According to DD-PBE0 on HSE06 geometries, lead at the gallium position in wurtzite gallium nitride (spin-1/2 defect with charge 0 in a roughly C_3v configuration) has an integrated spin density summed over all Ga sites of 0.03 electrons, an integrated spin density summed over all N sites of 0.78 electrons and an integrated spin density summed over all Pb sites of 0.19 electrons.